DFT results

Q: What does TASK on r2SCAN geometries give for cubic SrTiO3 (Pm-3m) with F on 1.23% of the O sites (6.2×10²⁰ cm⁻³) (periodic array of neutral dopants, at the undoped r2SCAN lattice, no spin-orbit coupling) (remark: the same calculation in HSE06 missed its lab check; forms that distort the whole host were lower)?
A: The computed bandgap shift of the undoped host with the same number of added electrons and a uniform compensating background is 0.059 eV, the optical mass m_opt with the donors replaced by host atoms and jellium at the same free-electron count is 0.746 m_0 and the bare free-carrier plasmon energy of the impurity-free host with the same number of added electrons in jellium is 1.07 eV.